Simulation summary

| Crystal | Symmetry | Case | Method | Remark | Result | observed |
|---|---|---|---|---|---|---|
| FeS | Cmme, orthorhombic | at 300 K | r2SCAN+rVV10 | - | phonon thermal conductivity along the a axis 20 W m-1 K-1; κL along b 22 W m-1 K-1; κL along c 2.7 W m-1 K-1 | FeS (phase not stated): thermal conductivity 1.05 W/(m K) |
| AlBS3 | Cmc21, orthorhombic | at 600 K | r2SCAN+rVV10 | - | lattice thermal conductivity 8.6 W m-1 K-1; monoisotopic lattice thermal conductivity 8.6 W m-1 K-1; phonon thermal conductivity for a grain size of 100 nm 6.0 W m-1 K-1; phonon thermal diffusivity Dph 3.7 mm²/s; isochoric volumetric heat capacity 2.32 MJ/(m³ K); specific-heat-weighted anharmonic phonon linewidth in percent of frequency 2.3 | - |
| Sr3PbF8 | I4/mmm | at 300 K | r²SCAN | - | phonon thermal conductivity along the a axis 3.3 W m-1 K-1; κL along b 3.3 W m-1 K-1; κL along c 3.1 W m-1 K-1 | - |
| CuInAl4Se8 | C2 | at 600 K | r²SCAN | - | lattice thermal conductivity 2.5 W m-1 K-1; monoisotopic lattice thermal conductivity 2.5 W m-1 K-1; phonon thermal conductivity for a grain size of 100 nm 1.5 W m-1 K-1; phonon thermal diffusivity Dph 1.5 mm²/s; isochoric volumetric heat capacity 1.63 MJ/(m³ K); specific-heat-weighted anharmonic phonon linewidth in percent of frequency 3.2 | - |
| Na2GeS3 | P21/c, monoclinic | at 300 K | r²SCAN | - | phonon thermal conductivity along the a axis 1.0 W m-1 K-1; κL along b 0.78 W m-1 K-1; κL along c 1.2 W m-1 K-1 | - |
| MoAl4 | Cm, monoclinic | at 600 K | r²SCAN | metallic, and in good metals electrons carry most of the heat; the lattice part leaves out scattering by electrons, so may be too high | lattice thermal conductivity 2.3 W m-1 K-1; monoisotopic lattice thermal conductivity 2.3 W m-1 K-1; phonon thermal conductivity for a grain size of 100 nm 2.0 W m-1 K-1; phonon thermal diffusivity Dph 0.92 mm²/s; isochoric volumetric heat capacity 2.53 MJ/(m³ K); specific-heat-weighted anharmonic phonon linewidth in percent of frequency 3.3 | - |
| Sr2FeTaO6 | P21/c, monoclinic | at 600 K | r2SCAN+U | - | phonon thermal conductivity along the a axis 2.1 W m-1 K-1; κL along b 2.2 W m-1 K-1; κL along c 1.9 W m-1 K-1 | - |
| Sr2CaO3 | Fddd, orthorhombic | at 600 K | r²SCAN | - | lattice thermal conductivity 3.1 W m-1 K-1; monoisotopic lattice thermal conductivity 3.1 W m-1 K-1; phonon thermal conductivity for a grain size of 100 nm 2.2 W m-1 K-1; phonon thermal diffusivity Dph 1.3 mm²/s; isochoric volumetric heat capacity 2.50 MJ/(m³ K); specific-heat-weighted anharmonic phonon linewidth in percent of frequency 6.9 | - |
| In2Ti2O7 | C2/m, monoclinic | at 300 K | r²SCAN | - | lattice thermal conductivity 6.2 W m-1 K-1; monoisotopic lattice thermal conductivity 6.2 W m-1 K-1; phonon thermal conductivity for a grain size of 100 nm 4.0 W m-1 K-1; phonon thermal diffusivity Dph 2.7 mm²/s; isochoric volumetric heat capacity 2.30 MJ/(m³ K); specific-heat-weighted anharmonic phonon linewidth in percent of frequency 3.2 | - |
| Sr3Y2UP6 | C2/m, monoclinic | at 300 K | r2SCAN+rVV10 | - | phonon thermal conductivity along the a axis 9.5 W m-1 K-1; κL along b 8.8 W m-1 K-1; κL along c 8.5 W m-1 K-1 | - |
| CdVO3 | Pnma, orthorhombic | at 300 K | r2SCAN+U | - | lattice thermal conductivity 3.5 W m-1 K-1; monoisotopic lattice thermal conductivity 3.5 W m-1 K-1; phonon thermal conductivity for a grain size of 100 nm 2.5 W m-1 K-1; phonon thermal diffusivity Dph 1.5 mm²/s; isochoric volumetric heat capacity 2.37 MJ/(m³ K); specific-heat-weighted anharmonic phonon linewidth in percent of frequency 2.8 | - |
| Sc2CF2 | P-3m1, trigonal | at 300 K | r2SCAN+rVV10 | - | phonon thermal conductivity along the a axis 13 W m-1 K-1; κL along b 13 W m-1 K-1; κL along c 5.1 W m-1 K-1 | - |